| formula | case | theory | remark | result |
|---|---|---|---|---|
| Ru(0001), with a quarter layer of O in hcp hollows (2×2) | F atom (bonded to 2 Ru of the surface) of the adsorbed product of the step WF6 → WF5* + F*, coverage 0.99 per nm² | r2SCAN ΔSCF on r2SCAN+rVV10 geometries | its lab check passed, but had no case like this; the product may have lower forms | BE(F 1s) relative to the Fermi edge with single-line experimental calibration 682.79 eV |
| bare GaAs (110) substrate | surface As atom (bonded to 3 Ga, and to Si of the adsorbate; 0.3 Å below the adsorbate-free surface's top heavy atom) beside the adsorbed product of the step SiH3(NiPr2) → SiH3* + NiPr2*, adsorption density 0.74 nm⁻² | HSE06 ΔSCF on r2SCAN+rVV10 geometries | its lab check passed, but had no case like this; the product may have lower forms | As 3d5/2 binding energy shift relative to the substrate peak 0.34 eV |
| 2H-MoSe2 | Mo-site Ni | r2SCAN+rVV10 with HSE06 band edges | such peaks were too low in GaN; this method missed its lab check on levels | peak emission energy Eem for electron capture at charge 0 (if radiative) 0.72 eV |
| thermally activated ALD of MoSi2 on the silicon-terminated (10-11) plane of its hexagonal form, dosing MoCl5 and then SiH3CH3 | doses: 10 Pa for 2 s then 100 Pa for 10 s, with 5 s purges | a mean-field microkinetic model on rev-vdW-DF2 (worse than guessing on published processes) | this model missed its lab check; some by-products' volatility is assumed; saturation is unsure, as dense layers rebuild the surface; no growth of MoSi2, with solid C favoured; that may be false, as this functional puts deposition too far uphill; the amount may depend on the film's assumed reach | net Mo deposition per ALD cycle at 300 °C -0.0069 atoms/nm²; net Si deposition per ALD cycle at 300 °C -0.76 atoms/nm² |